Simulation summary

formula; space group; theory; average volume per atom [Å^3/atom]
Ti4Ta2Mo; P-1; r2SCAN meta-GGA; 17.1
NbNi4Pt; F-43m; r2SCAN meta-GGA; 12.2